Compound; Symmetry; System; Theory; Ionization potential [eV]
ordered Mg0.2Cd0.8Se (100) surface; I-4; 9.6 Å thick layer; DFT (PBEsol); 5.54